{"compound": "3R-MoSe2", "system": "freestanding sheet, 1 ML", "method": "PET-OMat-S+D3(BJ) (machine-learned potential)", "cleavage energy Ecl [J m-2]": 0.55}
{"compound": "trigonal Ge2SbBiS5", "space_group": "P3m1, No. 156", "system": "freestanding sheet, 1 ML", "method": "rev-vdW-DF2", "cleavage energy Ecl [J m-2]": 0.31}
{"compound": "monoclinic InSe", "space_group": "C2/m, No. 12", "system": "freestanding sheet, 3-layer", "method": "PBE+D3(BJ)", "cleavage energy Ecl [J m-2]": 0.53}
{"compound": "In2Ga4SeS5", "space_group": "Cm", "system": "sheet, 1 layer", "method": "r2SCAN+D3(BJ)", "cleavage energy Ecl [J m-2]": 0.26}